First-principles data

GGA-PBEsol predicts that CuPt2Ta (I4/mmm) has a formation energy per atom of -0.59 eV per atom.

MS-B86bl predicts that HgSSeZn (Cc) (remark: doubtful: it includes the strain energy of another functional's geometry) has a formation energy per atom of -0.38 eV per atom.